At the LDA level, BaLaScHfO6 [R3] (remark: doubtful: it includes the strain energy of another functional's geometry) shows a ΔH_mix relative to BaLa2HfO6 (R3) and BaSc2HfO6 (R3) of -11.04 meV per atom.